DFT (r2SCAN) gives interstitial C at the coincident interface between θ-phase CuAl2(001) with Al termination and WC-prototype TaN(0001) with Ta termination (one solute per 1.08 nm² of interface, lattice-matched at 3:15 surface cells with a 15° twist, mismatch strain of 0.1% and -3.7% taken up by TaN) (remark: not checked against measurements; an idealized interface, with no sites tried inside the TaN) a ΔE_seg for the preferred segregation site, vs an interstitial site in bulk CuAl2 (<0 = bound) of -0.51 eV.